Simulation summary

formula	space group	method	result
Ga4Te2SeS	P3m1	PBE+D3(BJ)	calculated band gap E_g 0.3 eV
VNbZn2O7	Ima2	PBE+U	cell parameter a 7.095 Å; cell parameter along the b axis 10.32 Å; c lattice constant 7.728 Å